BaCdPt (Pnma) was studied in r2SCAN, where its volume equals 26.5 Å³ per atom.

Within VASP (PBEsol), H in the Cu matrix with 10000 ppm Sc solute at a temperature of 150 °C is found to have a migration barrier of 0.410 eV and a trap's binding energy of 0.0670 eV.

Within r2SCAN+rVV10, a (01-12)-oriented surface of LiTe2Zr (P-3m1) is found to have a surface energy of 0.52 J/m².

Within HSE06, digallium tetrachloride (Pnna) is found to have a calculated least direct gap of 4.55 eV.

Au3TaTe4 (P-43m) was studied in r2SCAN+rVV10, where its density equals 8.88 g/cm³, its energy above competing phases equals 5 meV/atom and its cohesive energy equals 3.92 eV/atom.

Within r2SCAN+rVV10, a (001)-oriented surface of PdSbSc (P4/nmm) is found to have a work function of 3.38 eV.

Ni21P6Sn2 (Fm-3m) was studied in r2SCAN, where its volume equals 11.5 Å³ per atom.

Within r2SCAN, the (11-1) surface of Eu2Pd2In (C2/c) is found to have an energy of CH4's fragments side by side in r2SCAN of 0.12 eV and an adsorption energy of whole CH4 in r2SCAN of -0.18 eV.

Ac2CuSi2 (Cmcm) was studied in r2SCAN, where its magnetic moment equals 0.15 μB per atom.

Ag2BeCl4 (Fd-3m) was studied in r2SCAN, where its volume equals 20.8 Å³ per atom.

CsO8ScW2 (P-3m1) was studied in DD-r2SCANH with spin-orbit coupling, where its calculated band gap equals 7.78 eV.

GaP/Si7Ge (ε = +1%, cation-first stacking, Ga–Si pairs) was studied in PBEsol, where its size of the barrier's strain equals 1.49 %.

LiSb2Te3Th4 (P-3m1) was studied in r2SCAN+rVV10, where its volume equals 31.0 Å³ per atom.

Within r2SCAN, a (101)-oriented surface of CrIr (Pmma) (spin-restricted) is found to have a work function of 4.61 eV.

Within r2SCAN+rVV10, thallium monoiodide (Fm-3m) is found to have a formation energy of -0.70 eV per atom. Measurements on TlI (α) find a formation enthalpy of -29.56 kcal/mol (298 K).

Within the free ion's multiplets, ClHYb (P4/nmm) is found to have a free f ion's effective moment at 300 K of 0.00 μB.